Calculated properties

| Compound | Symmetry | System | Method | Result |
|---|---|---|---|---|
| hexagonal SmRh3Si2 | P6/mmm, no. 191 | - | r²SCAN | volume 16.1 Å³/atom |
| monoclinic FeAl7W8O32 | Cm, no. 8 | - | r²SCAN+U | computed band gap 1.67 eV |
| hexagonal La6Ni6Zn6H | P-6, no. 174 | no spin | r²SCAN | formation energy -0.35 eV/atom |
| hexagonal Ba4Nb2O9 | P-62m, no. 189 | - | derived from HSE06, and from the study of self-trapping (r²SCAN, with the carrier's self-interaction removed), with any spin-orbit correction | computed band gap, with any spin-orbit shift, less the depth of the self-trapped electron's level 3.31 eV |
| orthorhombic FeSbO4 | Cmmm, no. 65 | - | r²SCAN+U | free energy of adsorbed OH 2.28 eV; overpotential of oxygen evolution 1.10 V; free energy of the step from OH to O 2.33 eV; distance from 1.6 eV of the free energy of the step from OH to O 0.73 eV |
| monoclinic BaSn2O2(OH)2 | P21/m, no. 11 | (001) facet | r²SCAN+rVV10 | ionization potential 5.41 eV |
| tetragonal YC2 | - | - | r²SCAN | elongation of the equilibrium shape 1.5; flatness of the equilibrium shape 1; share of the equilibrium shape on its main form of face 75 %; mean surface energy of the equilibrium shape 0.87 J/m²; formation energy of a 5 nm particle -0.246 eV per atom; sphericity of the equilibrium shape 0.79 |
| triclinic Cu8Ir(BC2N2)(BC4N4)7(CN)N | P1, no. 1 | - | r²SCAN | volume 15.8 Å³/atom |
| cubic antiperovskite Mn3CuN | - | - | r²SCAN | density 6.60 g/cm³; energy above competing phases 25 meV/atom; cohesive energy 3.99 eV/atom; states at Fermi level 0.29 per eV per atom |
| Ba3Ti2O7 | Fmm2 | - | r²SCAN | bulk modulus 101 GPa |
| tetragonal BaSr3Ti4O12 | I4mm, no. 107 | substitutional Rh on the Ti site | r²SCAN, against HSE06's band edges | defect's donor level, below the conduction-band bottom 2.14 eV; defect's acceptor level, above the valence-band top 1.40 eV; defect's deepest level, from the nearer band edge 1.40 eV; peak of the defect's emission 1.30 eV; defect's classical barrier to capture 0.66 eV |
| hexagonal MnCu4In | P63mc, no. 186 | (10-10) facet | r²SCAN | surface energy 1.42 J/m2 |
| monoclinic Hg2Cd2ZnTe5 | C2, no. 5 | (22-3) facet | r²SCAN+rVV10 | surface energy 0.34 J/m2 |
| tetragonal Cd2AsBr | I-42d, no. 122 | - | r²SCAN+rVV10 | magnetic moment 0.00 μB/atom |
| tetragonal BaC4O4 | I4/mcm, no. 140 | - | HSE | computed least direct gap 4.25 eV; computed band gap with spin-orbit coupling 4.14 eV |
| V5Ge3B | P63/mcm | - | r²SCAN | magnetic moment 0.00 μB/atom |